First-principles data

Crystal, Space group, Functional, Result
barium yttrium zinc germanide BaYZn2Ge2, P-3m1, rev-vdW-DF2, density of states within about 0.2 eV of the Fermi energy 0.596 states/eV per atom
Co-Pt-Ni compound CoPt2Ni4, R3m, SevenNet-l3i5 (machine-learned potential), compression modulus 224 GPa